LiGaSe2 (I-42d) was studied in DFT-PBEsol, where its elastic constant C13 equals 34.22 GPa, its elastic constant C33 equals 53.04 GPa, its elastic constant C44 equals 26.30 GPa, its Poisson's ratio (Hill average) equals 0.308, its longitudinal speed of sound in a polycrystal equals 3.814 km/s and its transverse speed of sound in a polycrystal equals 2.007 km/s.